MnP-type FeS (Pnma): calculated and measured properties

### Bulk modulus
| source | value | notes |
|---|---|---|
| measured | 35 GPa | MnP type, single crystal, 298 K, high-pressure phase, extrapolated to zero pressure, diamond-anvil XRD compression |
| r2SCAN+rVV10 | 90 GPa | calculated |